DFT results

Within r²SCAN+rVV10, La<sub>6</sub>P<sub>2</sub>SSe<sub>3</sub> in C2/m (remark: metallic, and in good metals electrons carry most of the heat) is found to have a B/G ratio of 1.82, a longitudinal sound velocity v<sub>L</sub> of 4.80 km/s, a v<sub>t</sub> of 2.70 km/s, a mean sound speed of 3.01 km/s, a Debye temperature of 297 K and a minimal lattice thermal conductivity (k<sub>min</sub>) of 0.62 W/(m K).

BaNiSn in C2/m was studied in DFT (r2SCAN) (remark: metallic, and in good metals electrons carry most of the heat), where its B/G ratio equals 1.53, its longitudinal sound velocity v<sub>L</sub> equals 3.03 km/s, its v<sub>t</sub> equals 1.79 km/s, its mean sound speed equals 1.99 km/s, its Debye temperature equals 195 K and its minimal lattice thermal conductivity (k<sub>min</sub>) equals 0.40 W/(m K).

Ba<sub>6</sub>Sr in R-3m was studied in DFT (r2SCAN) (remark: metallic, and in good metals electrons carry most of the heat), where its B/G ratio equals 1.38, its longitudinal sound velocity v<sub>L</sub> equals 2.29 km/s, its v<sub>t</sub> equals 1.39 km/s, its mean sound speed equals 1.54 km/s, its Debye temperature equals 114 K and its minimal lattice thermal conductivity (k<sub>min</sub>) equals 0.18 W/(m K).

Ca2LaBiO6 in P21/c was studied in DFT (r2SCAN), where its B/G ratio equals 2.09, its longitudinal sound velocity v<sub>L</sub> equals 5.70 km/s, its v<sub>t</sub> equals 3.08 km/s, its mean sound speed equals 3.44 km/s, its Debye temperature equals 417 K and its minimal lattice thermal conductivity (k<sub>min</sub>) equals 1.1 W/(m K).

Ga<sub>3</sub>Mg<sub>6</sub>Sr<sub>2</sub> in P-62m was studied in DFT (r2SCAN) (remark: metallic, and in good metals electrons carry most of the heat), where its B/G ratio equals 1.92, its longitudinal sound velocity v<sub>L</sub> equals 4.50 km/s, its v<sub>t</sub> equals 2.50 km/s, its mean sound speed equals 2.78 km/s, its Debye temperature equals 280 K and its minimal lattice thermal conductivity (k<sub>min</sub>) equals 0.60 W/(m K).

BaBiPd in P6<sub>3</sub>/mmc was studied in r²SCAN+rVV10, where its B/G ratio equals 2.84, its longitudinal sound velocity v<sub>L</sub> equals 3.06 km/s, its v<sub>t</sub> equals 1.50 km/s, its mean sound speed equals 1.68 km/s, its Debye temperature equals 159 K and its minimal lattice thermal conductivity (k<sub>min</sub>) equals 0.34 W/(m K).

Rh<sub>12</sub>Si<sub>7</sub>Y<sub>2</sub> in P-3 was studied in DFT (r2SCAN) (remark: metallic, and in good metals electrons carry most of the heat), where its B/G ratio equals 2.20, its longitudinal sound velocity v<sub>L</sub> equals 6.20 km/s, its v<sub>t</sub> equals 3.30 km/s, its mean sound speed equals 3.69 km/s, its Debye temperature equals 448 K and its minimal lattice thermal conductivity (k<sub>min</sub>) equals 1.2 W/(m K).

Within r²SCAN+U, AlMo<sub>3</sub>O<sub>14</sub>Sr<sub>6</sub> in C2 is found to have a B/G ratio of 1.95, a longitudinal sound velocity v<sub>L</sub> of 6.67 km/s, a v<sub>t</sub> of 3.68 km/s, a mean sound speed of 4.10 km/s, a Debye temperature of 516 K and a minimal lattice thermal conductivity (k<sub>min</sub>) of 1.4 W/(m K).

Within DFT (r2SCAN), Pt<sub>4</sub>Si<sub>3</sub>Y<sub>2</sub>Zn in P-4m2 (remark: metallic, and in good metals electrons carry most of the heat) is found to have a B/G ratio of 4.69, a longitudinal sound velocity v<sub>L</sub> of 4.40 km/s, a v<sub>t</sub> of 1.79 km/s, a mean sound speed of 2.03 km/s, a Debye temperature of 233 K and a minimal lattice thermal conductivity (k<sub>min</sub>) of 0.66 W/(m K).

Within DFT (r2SCAN), AgCu<sub>4</sub>Mg in F-43m (remark: metallic, and in good metals electrons carry most of the heat) is found to have a B/G ratio of 2.56, a longitudinal sound velocity v<sub>L</sub> of 4.81 km/s, a v<sub>t</sub> of 2.44 km/s, a mean sound speed of 2.73 km/s, a Debye temperature of 340 K and a minimal lattice thermal conductivity (k<sub>min</sub>) of 0.94 W/(m K).

GeNiTa in Pnma was studied in DFT (r2SCAN) (remark: metallic, and in good metals electrons carry most of the heat), where its B/G ratio equals 2.63, its longitudinal sound velocity v<sub>L</sub> equals 5.16 km/s, its v<sub>t</sub> equals 2.59 km/s, its mean sound speed equals 2.91 km/s, its Debye temperature equals 359 K and its minimal lattice thermal conductivity (k<sub>min</sub>) equals 0.99 W/(m K).

CuPdPtTi in I-4m2 was studied in DFT (r2SCAN) (remark: metallic, and in good metals electrons carry most of the heat), where its B/G ratio equals 2.40, its longitudinal sound velocity v<sub>L</sub> equals 5.15 km/s, its v<sub>t</sub> equals 2.66 km/s, its mean sound speed equals 2.98 km/s, its Debye temperature equals 367 K and its minimal lattice thermal conductivity (k<sub>min</sub>) equals 1.0 W/(m K).

Within DFT (r2SCAN), MgMnMo<sub>2</sub>N<sub>4</sub> in P2/c is found to have a B/G ratio of 1.69, a longitudinal sound velocity v<sub>L</sub> of 8.17 km/s, a v<sub>t</sub> of 4.70 km/s, a mean sound speed of 5.22 km/s, a Debye temperature of 723 K and a minimal lattice thermal conductivity (k<sub>min</sub>) of 2.1 W/(m K).

Within DFT (r2SCAN), TaNb10 in C2/m (remark: metallic, and in good metals electrons carry most of the heat) is found to have a B/G ratio of 6.39, a longitudinal sound velocity v<sub>L</sub> of 4.80 km/s, a v<sub>t</sub> of 1.73 km/s, a mean sound speed of 1.96 km/s, a Debye temperature of 223 K and a minimal lattice thermal conductivity (k<sub>min</sub>) of 0.67 W/(m K).

Within DFT (r2SCAN), LiO<sub>6</sub>Sr<sub>3</sub>Ta in R-3c is found to have a B/G ratio of 1.92, a longitudinal sound velocity v<sub>L</sub> of 5.43 km/s, a v<sub>t</sub> of 3.01 km/s, a mean sound speed of 3.36 km/s, a Debye temperature of 414 K and a minimal lattice thermal conductivity (k<sub>min</sub>) of 1.1 W/(m K).

AuF<sub>6</sub>Ir in P-1 was studied in DFT (r2SCAN), where its B/G ratio equals 2.74, its longitudinal sound velocity v<sub>L</sub> equals 2.44 km/s, its v<sub>t</sub> equals 1.21 km/s, its mean sound speed equals 1.36 km/s, its Debye temperature equals 167 K and its minimal lattice thermal conductivity (k<sub>min</sub>) equals 0.46 W/(m K).

Within DFT (r2SCAN), Li<sub>8</sub>O<sub>6</sub>Ta in P-1 is found to have a B/G ratio of 1.64, a longitudinal sound velocity v<sub>L</sub> of 6.72 km/s, a v<sub>t</sub> of 3.90 km/s, a mean sound speed of 4.33 km/s, a Debye temperature of 628 K and a minimal lattice thermal conductivity (k<sub>min</sub>) of 1.9 W/(m K).

Within DFT (r2SCAN), EuIrSi<sub>3</sub> in I4mm (remark: metallic, and in good metals electrons carry most of the heat) is found to have a B/G ratio of 1.86, a longitudinal sound velocity v<sub>L</sub> of 5.09 km/s, a v<sub>t</sub> of 2.85 km/s, a mean sound speed of 3.17 km/s, a Debye temperature of 362 K and a minimal lattice thermal conductivity (k<sub>min</sub>) of 0.89 W/(m K).

Within r²SCAN+rVV10, BaCdS<sub>2</sub> in Pnma is found to have a B/G ratio of 2.04, a longitudinal sound velocity v<sub>L</sub> of 3.98 km/s, a v<sub>t</sub> of 2.17 km/s, a mean sound speed of 2.42 km/s, a Debye temperature of 242 K and a minimal lattice thermal conductivity (k<sub>min</sub>) of 0.52 W/(m K).

Within r²SCAN+rVV10, F<sub>2</sub>NP in Cmc2<sub>1</sub> is found to have a B/G ratio of 2.18, a longitudinal sound velocity v<sub>L</sub> of 3.33 km/s, a v<sub>t</sub> of 1.78 km/s, a mean sound speed of 1.98 km/s, a Debye temperature of 250 K and a minimal lattice thermal conductivity (k<sub>min</sub>) of 0.69 W/(m K).

Ge<sub>4</sub>Pd<sub>4</sub>Zr<sub>3</sub> in Immm was studied in DFT (r2SCAN) (remark: metallic, and in good metals electrons carry most of the heat), where its B/G ratio equals 2.15, its longitudinal sound velocity v<sub>L</sub> equals 5.44 km/s, its v<sub>t</sub> equals 2.91 km/s, its mean sound speed equals 3.25 km/s, its Debye temperature equals 377 K and its minimal lattice thermal conductivity (k<sub>min</sub>) equals 0.95 W/(m K).

Within DFT (r2SCAN), Ga<sub>2</sub>La<sub>2</sub>NiPd<sub>3</sub> in P3m1 (remark: metallic, and in good metals electrons carry most of the heat) is found to have a B/G ratio of 2.87, a longitudinal sound velocity v<sub>L</sub> of 4.01 km/s, a v<sub>t</sub> of 1.96 km/s, a mean sound speed of 2.20 km/s, a Debye temperature of 241 K and a minimal lattice thermal conductivity (k<sub>min</sub>) of 0.60 W/(m K).

Within DFT (r2SCAN), Cu<sub>3</sub>STe<sub>3</sub>V in R3m is found to have a B/G ratio of 1.64, a longitudinal sound velocity v<sub>L</sub> of 3.49 km/s, a v<sub>t</sub> of 2.02 km/s, a mean sound speed of 2.24 km/s, a Debye temperature of 231 K and a minimal lattice thermal conductivity (k<sub>min</sub>) of 0.50 W/(m K).

Ba<sub>2</sub>C<sub>3</sub>Cs<sub>2</sub>O<sub>9</sub> in I2<sub>1</sub>3 was studied in DFT (r2SCAN), where its B/G ratio equals 2.68, its longitudinal sound velocity v<sub>L</sub> equals 3.78 km/s, its v<sub>t</sub> equals 1.89 km/s, its mean sound speed equals 2.12 km/s, its Debye temperature equals 243 K and its minimal lattice thermal conductivity (k<sub>min</sub>) equals 0.63 W/(m K).

alpha-Ge<sub>3</sub>N<sub>4</sub> was studied in DFT (r2SCAN), where its B/G ratio equals 1.87, its longitudinal sound velocity v<sub>L</sub> equals 7.79 km/s, its v<sub>t</sub> equals 4.35 km/s, its mean sound speed equals 4.85 km/s, its Debye temperature equals 623 K and its minimal lattice thermal conductivity (k<sub>min</sub>) equals 1.7 W/(m K).

Ag<sub>4</sub>GaY<sub>5</sub> in P4/mmm was studied in DFT (r2SCAN) (remark: metallic, and in good metals electrons carry most of the heat), where its B/G ratio equals 2.27, its longitudinal sound velocity v<sub>L</sub> equals 4.15 km/s, its v<sub>t</sub> equals 2.19 km/s, its mean sound speed equals 2.44 km/s, its Debye temperature equals 254 K and its minimal lattice thermal conductivity (k<sub>min</sub>) equals 0.58 W/(m K).

Within DFT (r2SCAN), O<sub>7</sub>RuSr<sub>3</sub>Ti in I4mm (remark: metallic, and in good metals electrons carry most of the heat) is found to have a B/G ratio of 1.77, a longitudinal sound velocity v<sub>L</sub> of 7.04 km/s, a v<sub>t</sub> of 4.00 km/s, a mean sound speed of 4.44 km/s, a Debye temperature of 563 K and a minimal lattice thermal conductivity (k<sub>min</sub>) of 1.5 W/(m K).

Ag<sub>5</sub>Pd<sub>3</sub> in Cmmm was studied in DFT (r2SCAN) (remark: metallic, and in good metals electrons carry most of the heat), where its B/G ratio equals 3.44, its longitudinal sound velocity v<sub>L</sub> equals 4.06 km/s, its v<sub>t</sub> equals 1.86 km/s, its mean sound speed equals 2.09 km/s, its Debye temperature equals 246 K and its minimal lattice thermal conductivity (k<sub>min</sub>) equals 0.67 W/(m K).

Within DFT (r2SCAN), Sr3PdSn3 in C2/m (remark: metallic, and in good metals electrons carry most of the heat) is found to have a B/G ratio of 1.77, a longitudinal sound velocity v<sub>L</sub> of 3.72 km/s, a v<sub>t</sub> of 2.11 km/s, a mean sound speed of 2.35 km/s, a Debye temperature of 223 K and a minimal lattice thermal conductivity (k<sub>min</sub>) of 0.45 W/(m K).

Pt<sub>5</sub>SiTi in P4/mmm was studied in DFT (r2SCAN) (remark: metallic, and in good metals electrons carry most of the heat), where its B/G ratio equals 2.37, its longitudinal sound velocity v<sub>L</sub> equals 4.84 km/s, its v<sub>t</sub> equals 2.52 km/s, its mean sound speed equals 2.82 km/s, its Debye temperature equals 338 K and its minimal lattice thermal conductivity (k<sub>min</sub>) equals 0.89 W/(m K).

Fe<sub>3</sub>Ir<sub>2</sub>Rh in Cmmm was studied in DFT (r2SCAN) (remark: metallic, and in good metals electrons carry most of the heat), where its B/G ratio equals 2.61, its longitudinal sound velocity v<sub>L</sub> equals 5.20 km/s, its v<sub>t</sub> equals 2.62 km/s, its mean sound speed equals 2.93 km/s, its Debye temperature equals 369 K and its minimal lattice thermal conductivity (k<sub>min</sub>) equals 1.0 W/(m K).

Au<sub>3</sub>BaGe in P4/nmm was studied in DFT (r2SCAN) (remark: metallic, and in good metals electrons carry most of the heat), where its B/G ratio equals 3.27, its longitudinal sound velocity v<sub>L</sub> equals 3.02 km/s, its v<sub>t</sub> equals 1.41 km/s, its mean sound speed equals 1.59 km/s, its Debye temperature equals 165 K and its minimal lattice thermal conductivity (k<sub>min</sub>) equals 0.40 W/(m K).